First-principles data

B3LYP-D4/C-PCM predicts that the third intermediate in the aqueous cleavage of the Zr-O bond of Zr(OH)2F-OZr(OH)3 (a cluster model of ZrO2) by H2O2 (keeping its O-O bond) (3 further explicit waters, etchant at 1 mol/L, a path on which the metal first binds the new group; at this point: with the bond whole and a new group other than water on the metal) has a d(Zr–O) for the bond to the leaving group of 1.971 angstrom.